DFT results

S + Cr system (two neutral atoms in free space), lowest electronic state found, head-on collision, by centre-of-mass energy | scalar-relativistic PBE0 (remark: not checked against measurements) | distance of closest approach at 1 eV 1.607 Å | distance of closest approach at 3 eV 1.536 Å | distance of closest approach at 10 eV 1.378 Å | distance of closest approach at 30 eV 1.168 Å | distance of closest approach at 100 eV 0.908 Å | distance of closest approach at 300 eV 0.693 Å
WO(OH)Cl2(ads) → WO2Cl2(ads) + H(ads) on the W(110) surface | harmonic transition-state theory on rev-vdW-DF2 (remark: this method missed its lab check on barriers) | 200 °C forward rate constant, log10(k/s⁻¹) 8.0 | 300 °C forward rate constant, log10(k/s⁻¹) 8.7 | 400 °C forward rate constant, log10(k/s⁻¹) 9.3
CH3N(CH2)NH2(ads) → CH3N(CH)NH2(ads) + H(ads) on the Rh(111) surface | harmonic transition-state theory on RPBE//rev-vdW-DF2 | 200 °C forward rate constant, log10(k/s⁻¹) 6.8 | 300 °C forward rate constant, log10(k/s⁻¹) 7.9 | 400 °C forward rate constant, log10(k/s⁻¹) 8.7 | log10 of the reverse rate constant in s⁻¹ at 300 °C, per site at unit coverages 6.9
As dangling bond (back-bonded to two Ga) near the Al2O3/As-terminated GaAs(001) interface, 0.7 Å into the GaAs from interface 1, the upper As-terminated (001) face of GaAs against Al2O3, total charge 0, reaction: As• + H2 → As-H + H | r2SCAN (remark: one path at one site in one model; a route with other bond changes is lower; the released atom ends up bonded, not free; only H's modes are counted; not checked against measurements) | zero-point energy correction to the forward activation energy, with hydrogen -0.107 eV | zero-point correction to the forward migration or reaction barrier for ²H -0.076 eV | ΔZPE of the reverse barrier with hydrogen -0.122 eV | ΔE_ZPE,rev (D) -0.087 eV | zero-point vibrational energy (ZPVE) correction to the energy of reaction, with H 0.015 eV | zero-point energy correction to the reaction energy, with deuterium 0.011 eV
gas-phase dissociation ZnCl(OiPr)⁻ → Zn(OiPr) + Cl⁻ | ωB97M-V//ωB97X-D3(BJ) (remark: not checked against measurements) | fragmentation energy at 0 K 1.69 eV
monoclinic Ga2O3, interstitial nitrogen atom, charge +1, spin 1, about Cs symmetry, nucleus: O with 4 Ga at 1.89 to 2.10 Å, 2.81 Å from the atom with the most spin, mean of 2 alike | DD-PBE0 on HSE06 geometries | isotropic hyperfine interaction with the oxygen-17 nucleus -5.02 MHz | anisotropic ¹⁷O hyperfine coupling constant b (A∥ = a + 2b) -2.29 MHz | e²qQ/h for ¹⁷O -2.66 MHz | Voronoi spin population of the atom 0.025 electrons
NH2 on O-precovered Mo(110) (8.0 O/nm²), 1.12 nm² cell | rev-vdW-DF2 (remark: this method missed its lab check on clean surfaces) | E_form using NH3 gas and H2 gas as references -1.03 eV | weakening of adsorption relative to the clean surface (positive if weaker) 0.21 eV
Si(OCH2CH3)3–OCH2CH3 molecule in water, before any attack on the bond shown by the dash | ωB97M-V/SMD//B3LYP-D4 | Si–O(leaving group) Wiberg bond index 0.75 | IAO net charge q(Si) of the central atom 1.89 e | IAO charge on the leaving O -0.76 e | HOMO level -10.407 eV | lowest unoccupied molecular orbital (LUMO) energy (state may be diffuse) 1.136 eV
CH3CHCH2(a) → CH3CCH2(a) + H(a) on the Si-terminated (112) face of the tetragonal polymorph of WSi2 | harmonic transition-state theory on r2SCAN+rVV10//rev-vdW-DF2 (remark: the same calculation in rev-vdW-DF2 missed its lab check on barriers) | 200 °C forward rate constant, log10(k/s⁻¹) 0.1 | 300 °C forward rate constant, log10(k/s⁻¹) 2.4 | 400 °C forward rate constant, log10(k/s⁻¹) 4.0 | log10 of the reverse rate constant in s⁻¹ at 300 °C, per site at unit coverages 0.6 | log10 of the reaction probability per incident gas molecule at 300 °C -2.6
clean Cu(111), reaction Ru(EtCp)2 → C14H17Ru* + H* (by C-H scission; Ru(EtCp)2 = bis(ethylcyclopentadienyl)ruthenium) at a full inhibitor layer of acetylacetone (enol) (bound by Hacac → C5H7O2* + ½ H2; 2.7 per nm²), less one molecule per cell,, 1.48 nm² cell | rev-vdW-DF2//r2SCAN+rVV10 (remark: not checked against measurements; the inhibitors move aside, over an unknown barrier) | energy of the transition state with respect to the separated reactants 1.25 eV | activation barrier from the adsorbed state 2.03 eV | change in transition-state energy on inhibition, inhibited minus uninhibited, most favourable site on each surface 0.91 eV | reaction energy from the separated reactants to the adsorbed products 0.75 eV
aqueous [Ru(C4H4O6)(H2O)3] complex, octahedral, singlet, ligand bound by 1 alcohol OH and 2 carboxyl O, protonated at alcohol O and coordinated alcohol O; ligand, in any protonation state: L-tartrate | ωB97M-V/SMD//B3LYP-D4 with 12 explicit outer waters (remark: a structure keeps a stray imaginary mode) | sum of IAO charges on the outer-shell water molecules 0.21 e
Al7BN8 in #8, substitutional tantalum on the aluminum site, an ordered alloy, on the 4b site with 4 N neighbours at a mean 1.90 Å | HSE06 (remark: spin-orbit coupling matters here, and is left out; less sure for a partly filled d or f shell; the host's gap may be too narrow) | transition level ε(2+/+) measured from the VBM 3.20 eV | transition level ε(2+/+) measured down from the CBM 1.86 eV | transition level ε(+/0) measured from the VBM 3.48 eV | donor ionization energy (+/0) 1.57 eV | acceptor ionization energy (0/−) 4.16 eV | transition level ε(0/−) measured down from the CBM 0.89 eV
Al at Hf's lattice site in an m-HfO2(010) stack between Mo(110) electrodes, 10.4 Å from the electrode's outer plane at interface 1, in the monoclinic HfO2, at a site bonded to 7 O, 9.4×10¹³ per cm² | HSE06 (remark: one site in one model; a hybrid's energy for a metal is a doubtful reference; not checked against measurements) | formation energy at the electrode's Fermi level, against fcc Al and hcp Hf 2.36 eV
amorphous Ga-Zn oxide (Ga:Zn = 1:1), Ga atom (bonded to 4 O; 2.09 Å from the defect) at an O vacancy holding one H (charge +1; as H on metal; the missing O was bonded to 2 Ga and 1 Zn; nearest metals Zn at 1.9 Å, Ga at 2.1 Å, Ga at 2.2 Å, Ga at 3.2 Å and Zn at 3.2 Å) | r2SCAN (remark: not checked against measurements; a learned potential made the glass; without the cell's charged background, about 0.2 eV higher per unit of positive charge; with the core hole its sign may differ) | initial-state Ga 1s core-level binding energy shift relative to the Ga average in the defect-free film -0.36 eV | ΔE_B(Ga 1s, initial state) with respect to the same site in the defect-free cell -0.16 eV
ion-pair production in the gas phase (e + AlH(NH2)2 → AlH(NH2)⁺ + NH2⁻ + e) | CCSD(T)//ωB97X-D3(BJ) (remark: not checked against measurements) | thermochemical threshold at 0 K 10.75 eV
4H-CSi in #186, substitutional oxygen on the carbon site neighboring substitutional phosphorus on the carbon site, in its lowest form at each charge | r2SCAN (remark: the pair may not be bound; not checked against measurements) | V_rel (q = +3, E_F = VBM) 11.8 Å^3 | relaxation volume for q = +3, E_F at the CBM 12.9 Å^3 | rate of change of the formation energy with equibiaxial tensile strain in (001), charge +3, Fermi level at the top of the valence band -452 meV/% | strain derivative of the defect formation energy for uniaxial stress along [100] (tensile strain positive), charge state +3, E_F at the VBM, minimum over defect orientations -198 meV/% | maximum strain derivative of the defect formation energy over orientations, uniaxial tension along [100], charge state +3, Fermi level at the VBM -147 meV/%